Calculated properties

Ru (P63/mmc), adsorbed atomic O on the (0001) surface, unreconstructed, with the A step (close-packed, with a square microfacet), on the vicinal (01-19) surface with terraces 10.5 Å wide on average, between A and B steps in turn, one O per 8.1 Å of step, with O in the terrace's middle, in an fcc hollow, bonded to 3 Ru of the terrace by PBEsol (remark: not checked against measurements; on a coarse k-mesh; may be a saddle) -> energy relative to the most stable mid-terrace site 0.45 eV
Rh (Fm-3m), atomic O_ads on the (111) face, unreconstructed vicinal (557) surface, close-packed A-type steps (square microfacet), terrace width 13.1 Å, one O per 8.0 Å of step edge, adsorbed mid-terrace and bonded to 1 terrace Rh by PBEsol (remark: not checked against measurements; on a coarse k-mesh; may be a saddle) -> energy relative to the most stable mid-terrace site 1.60 eV
Cu (Fm-3m), atomic H_ads on the (111) face, surface: vicinal (332) (unreconstructed), step: B (close-packed, triangular microfacet), terrace width: 11.7 Å, coverage: 1 H/7.6 Å of step, adsorption site: mid-terrace, coordination: 1 Cu_terrace by PBEsol (remark: not checked against measurements; on a coarse k-mesh; may be a saddle) -> energy relative to the most stable mid-terrace site 0.67 eV